Formula, Case, Theory, Remark, Result
amorphous ternary oxide containing indium and gallium in a mole ratio of 1 to 5, "Ga atom (bonded to 5 O; 3.96 Å from the defect) at an O vacancy holding one H (charge -1; as H on metal; the missing O was bonded to 1 In and 2 Ga; nearest metals In at 1.9 Å, Ga at 2.0 Å, Ga at 2.8 Å, Ga at 3.5 Å and Ga at 3.6 Å)", HSE06 on r2SCAN geometries, "such values missed their lab check; a learned potential made the glass; it may ionize in a larger cell; metals trap two of the electrons, and in HSE06 such forms are almost never as stable as charge +1", gallium-71 quadrupolar coupling C_Q 13.5 MHz
α-BeO, "point defect Li_Be, total spin moment of 2 μB in the +1 charge state and 1 μB in the 0 charge state", DD-r2SCAN, -, ΔQ (+1/0) 1.10 amu^½ Å; peak atomic displacement for the +1/0 charge-state pair 0.18 Å
baddeleyite-type HfO2, "V_O-W_Hf pair, charge 0, spin 1, on the O site with 4 Hf at a mean 2.20 Å, about C1 symmetry, nucleus: Hf with 6 O at 2.01 to 2.27 Å, 3.32 Å from the atom with the most spin", HSE06, -, local spin population from Voronoi analysis -0.021 electrons; site-projected net spin of s character (PAW sphere) -0.001 electrons; p-orbital spin population in the atom's PAW sphere -0.001 electrons; d-orbital spin population in the atom's PAW sphere -0.008 electrons
bare β-Si3N4 (10-10) surface, "C atom (in C5H7O2; bonded to H and 2 C) of reacted acetylacetone (enol) (split into C5H7O2 (on Si) and H (on N)), adsorption density 0.76 nm⁻²", r2SCAN ΔSCF on r2SCAN+rVV10 geometries, "its lab check passed, but had no case like this; other products may be lower; less sure, as electrons probably drifted into a level that the hole pulls down", binding energy E_b of the carbon 1s level with respect to the vacuum level of the surface without adsorbates (calibrated to one measured line) 290.65 eV